Formula & System & Method & Remark & Result \\
\hline
amorphous SiO$_2$ film surface with an areal OH density of 4.1/nm² & reaction [C2H3O2]* + Hf(NEtMe)4 → NEtMe* + [C2H3O2]Hf(NEtMe)3 (Hf(NEtMe)4 = tetrakis(ethylmethylamido)hafnium) at a full inhibitor layer of acetic acid (bound by AcOH + OH* → C2H3O2* + H2O; 3.4 per nm²), 1.45 nm² surface unit cell, gas-phase pressure of 10 Pa & transition-state theory on HSE06-D3(BJ)//r2SCAN+rVV10 & not checked against measurements; an unconfirmed saddle; one patch of a glass that a learned potential made; the slab has a lower form; with estimated vibrations & log10 of the net rate per site in s⁻¹, ignoring competing reactions (150 °C) -7.8; log10 of the net rate per site in s⁻¹, ignoring competing reactions (250 °C) -7.8; log10 of the net rate per site in s⁻¹, ignoring competing reactions (350 °C) -7.8 \\
amorphous Ta$_2$O$_5$ film surface with an areal OH density of 4.7/nm² & reaction [C2H3O2]* + Ru(tmm)(CO)3 → [C2H3O2]Ru(tmm)(CO)2* + CO (Ru(tmm)(CO)3 = tricarbonyl(trimethylenemethane)ruthenium) at a full inhibitor layer of acetic acid (bound by AcOH + OH* → C2H3O2* + H2O; 3.9 per nm²), less one molecule per cell,, 1.27 nm² surface unit cell, gas-phase pressure of 10 Pa & transition-state theory on optB88-vdW//r2SCAN+rVV10 & not checked against measurements; from a constrained structure, not a true saddle; one patch of a glass that a learned potential made; the slab has a lower form; with estimated vibrations & log10 of the net rate per site in s⁻¹, ignoring competing reactions (150 °C) -8.2; log10 of the net rate per site in s⁻¹, ignoring competing reactions (250 °C) -5.4; log10 of the net rate per site in s⁻¹, ignoring competing reactions (350 °C) -4.6 \\
W native oxide, modeled as a-WO$_3$ with 4.1 OH/nm² & reaction O-H* + butanal → O-(butanal·H)*, 1.46 nm² surface unit cell, gas-phase pressure of 10 Pa & transition-state theory on rev-vdW-DF2//r2SCAN+rVV10 & this method missed its lab check on sticking probabilities; one patch of a glass that a learned potential made; the product can fall back, so it assumes a further step that takes 1 s & log10 of the net rate per site in s⁻¹, ignoring competing reactions (150 °C) -8.3; log10 of the net rate per site in s⁻¹, ignoring competing reactions (250 °C) -9.5; log10 of the net rate per site in s⁻¹, ignoring competing reactions (350 °C) -10.4; log10 of the net rate per site in s⁻¹, ignoring competing reactions (450 °C) -11.0 \\
amorphous HfO$_2$ film surface with an areal OH density of 6.7/nm² & reaction SiMe3(OMe) → SiMe3* + OMe* (with further changes of bonds; SiMe3(OMe) = methoxytrimethylsilane), 1.19 nm² surface unit cell, gas-phase pressure of 10 Pa & transition-state theory on optB88-vdW//r2SCAN+rVV10 & r2SCAN+rVV10 missed its lab check on sticking probabilities; a lower path may exist; one patch of a glass that a learned potential made; other bonds change too; the product can fall back, so it assumes a further step that takes 1 s; with estimated vibrations & log10 of the net rate per site in s⁻¹, ignoring competing reactions (150 °C) -5.6; log10 of the net rate per site in s⁻¹, ignoring competing reactions (250 °C) -5.0; log10 of the net rate per site in s⁻¹, ignoring competing reactions (350 °C) -5.2; log10 of the net rate per site in s⁻¹, ignoring competing reactions (450 °C) -6.6 \\
Cu2O(100) with 5.6 bridging OH per nm² (a model of copper's native oxide) & reaction MoOF4 → MoOF3* + F*, 1.43 nm² cell, gas at 10 Pa & transition-state theory on HSE06-D3(BJ)//r2SCAN+rVV10 & r2SCAN+rVV10 missed its lab check on sticking probabilities; a lower path may exist; an electron probably moves on adsorption; the product can fall back, so it assumes a further step that takes 1 s; with estimated vibrations & log10 of the net rate per site in s⁻¹, ignoring competing reactions (150 °C) -8.7; log10 of the net rate per site in s⁻¹, ignoring competing reactions (250 °C) -7.1; log10 of the net rate per site in s⁻¹, ignoring competing reactions (350 °C) -7.5; log10 of the net rate per site in s⁻¹, ignoring competing reactions (450 °C) -8.3 \\
amorphous Si$_3$N$_4$ film surface with NH$_2$ and NH site densities of 4.3 and 4.3 nm⁻², respectively & reaction Ru(tmm)(CO)3 → Ru(tmm)(CO)2* + CO (Ru(tmm)(CO)3 = tricarbonyl(trimethylenemethane)ruthenium) at a full inhibitor layer of CF3COOH (bound by CF3COOH + NH2* → C2O2F3* + NH3; 3.4 per nm²), 1.16 nm² surface unit cell, gas-phase pressure of 10 Pa & transition-state theory on HSE06-D3(BJ)//r2SCAN+rVV10 & not checked against measurements; its edge-sharing tetrahedra may be unusually reactive; one patch of a glass that a learned potential made; the slab has a lower form; with estimated vibrations & log10 of the net rate per site in s⁻¹, ignoring competing reactions (150 °C) -24.5; log10 of the net rate per site in s⁻¹, ignoring competing reactions (250 °C) -19.9; log10 of the net rate per site in s⁻¹, ignoring competing reactions (350 °C) -16.7 \\
bare TiN(100) slab & reaction Si(nBu)(OH)3 → Si(nBu)(OH)2* + OH* (Si(nBu)(OH)3 = butyltrihydroxysilane), 1.16 nm² surface unit cell, gas-phase pressure of 10 Pa & transition-state theory on r2SCAN+rVV10 & this method missed its lab check on sticking probabilities; the product can fall back, so it assumes a further step that takes 1 s; with estimated vibrations & log10 of the net rate per site in s⁻¹, ignoring competing reactions (150 °C) -4.1; log10 of the net rate per site in s⁻¹, ignoring competing reactions (250 °C) -3.0; log10 of the net rate per site in s⁻¹, ignoring competing reactions (350 °C) -2.8; log10 of the net rate per site in s⁻¹, ignoring competing reactions (450 °C) -4.5 \\
clean Ru(0001) & reaction RuCp2 → C10H9Ru* + H* (by C-H scission; RuCp2 = bis(cyclopentadienyl)ruthenium) at a full inhibitor layer of trimethoxy(propyl)silane (bound by Si(nPr)(OMe)3 → SiC6H15O3* + ½ H2; 1.9 per nm²), less one molecule per cell,, 1.57 nm² surface unit cell, gas-phase pressure of 10 Pa & transition-state theory on optB88-vdW//r2SCAN+rVV10 & not checked against measurements; from a constrained structure, not a true saddle; the top may be a constrained point on the way into the layer; with estimated vibrations & log10 of the net rate per site in s⁻¹, ignoring competing reactions (150 °C) 2.3; log10 of the net rate per site in s⁻¹, ignoring competing reactions (250 °C) 2.2; log10 of the net rate per site in s⁻¹, ignoring competing reactions (350 °C) 1.8 \\